Simulation summary

formula	symmetry	case	method	remark	result
NbMo2C2	R-3m	-	r2SCAN+SOC	-	density of electronic states g(E) within roughly 0.2 eV on either side of the Fermi level 0.496 states/eV per atom
CuCrSe2	R3m	-	r2SCAN+rVV10	-	E_f -0.58 eV atom⁻¹
B2PAs	I-42d	uniaxial [110] strain of -4.5%	r2SCAN meta-GGA	-	lowest zone-center optical phonon frequency (negative if imaginary) 223.5 cm⁻¹
HP-LaPdSn	-	uniaxial [11-20] strain of +4.5%	r2SCAN meta-GGA	without LO-TO splitting	highest phonon wavenumber at q = 0 (without LO–TO splitting) 165 cm⁻¹